Ru monomer on Co(0001) with a quarter of the first-layer atoms replaced by Pb / RPBE (remark: the added element's arrangement is assumed) / shortest adatom–Co bond length at the saddle point of the hop with the lowest activation energy 2.23 angstrom / vertical distance above the clean surface's outermost atom at the saddle of the minimum-barrier hop 0.64 angstrom / Bader charge at the transition state of the lowest-barrier hop -0.23 e / adatom spin moment magnitude (Hirshfeld) at the lowest-barrier hopping saddle point 1.60 Bohr magnetons